Computed values

Within HSE06+D3(BJ), the zirconium titanium tin sulfide ZrTiSnS6 (P3m1) (+2% [11-20] uniaxial strain, lateral dimensions fixed) is found to have a computed direct gap E_g,dir of 1.120 eV, an energy difference ΔE with respect to the unstrained lattice of 3.798 meV atom⁻¹ and a tension-positive uniaxial stress of 2.904 GPa. ZrSnGe2O7 (C2) was studied in DFT-LDA, where its computed direct gap E_g,dir equals 3.013 eV.